Calculated properties

| Formula | Space group | System | Functional | Remark | Result | measured |
|---|---|---|---|---|---|---|
| Zn8Cu4Y | I4/mmm | point defect H_i | r2SCAN | - | binding energy of a single interstitial H atom -0.29 eV; ΔV on adding one H atom 2.5 Å^3; change in total magnetization of the cell upon insertion of one H atom 0.00 Bohr magnetons | - |
| Bi5Ba5O13(20-3) surface | C2 | - | r2SCAN | - | surface energy per unit area 0.40 J/m2 | - |
| Sr6P3N | R-3c | - | DD-r²SCANH with spin-orbit coupling | - | calculated VBM–CBM gap 0.96 eV | - |
| Nb8Sn7MnO28 | C2 | - | r²SCANh | the magnetic order is undecided | maximum local magnetic moment 4.17 Bohr magnetons; saturation magnetization 0.09 T | - |
| CoAs2 | P21/c | - | r²SCAN+rVV10 | - | E_f -0.31 eV/atom | formation enthalpy = -92.1 kJ/mol |
| Ba8Bi4O17 | Cm | (001) surface | r²SCAN+rVV10 | - | surface energy per unit area 0.80 J/m2 | - |
| Rh2Sm3Ge3 | Cmcm | - | r2SCAN | - | bulk elastic modulus 101 GPa | - |
| defect chalcopyrite CdAl2Te4 | I-4 | - | r2SCAN | - | volume per atom 33.1 Å^3/atom | - |